perfect fcc lattice of copper, smallest cell, too small to slip, elongated along the normal to (11-1) at 0 K without lateral cell relaxation or shear, tensile stress counted positive; DFT-r2SCAN; normal component of stress at 0% extension: 0.1 GPa; normal component of stress at 3% extension: 7.1 GPa; normal component of stress at 6% extension: 12.8 GPa; normal component of stress at 9% extension: 17.2 GPa; normal component of stress at 12% extension: 20.5 GPa; normal component of stress at 15% extension: 22.8 GPa
substitutional Bi at the Σ7 (321)[-111] symmetric tilt grain boundary in fcc Al, areal density of 1 Bi per 0.30 nm² of interface, extension normal to the interface at 0 K, in-plane cell vectors frozen, 52-site bicrystal, minimum width 4.9 Å, interfaces 14 Å apart, strain relative to the Bi-free bicrystal length, tensile stress positive; DFT-r2SCAN (remark: a rearranged structure's, as it has already given way in part); normal component of stress at 27% extension: 5.4 GPa
the (30-31)[1-210] symmetric tilt grain boundary in hcp Ru, pulled along its normal at 0 K with the lateral lattice held, 60-site bicrystal 2.7 Å across at its narrowest with boundaries 12 Å apart, 450 eV cutoff, strain counted from the clean bicrystal's length, tension positive; DFT-r2SCAN (remark: a lower structure of the boundary may exist; the cell's two boundaries interact); normal component of stress at 14.25% extension: 30.6 GPa
B solute occupying an interstice in the Σ3 (111)/[1-10] symmetric tilt GB of bcc W, areal density of 1 B per 0.17 nm² of interface, extension normal to the interface at 0 K, in-plane cell vectors frozen, 30-site bicrystal, minimum width 4.5 Å, interfaces 14 Å apart, strain relative to the B-free bicrystal length, tensile stress positive; DFT-PBEsol (remark: not fully relaxed); normal component of stress at 24% extension: 27.2 GPa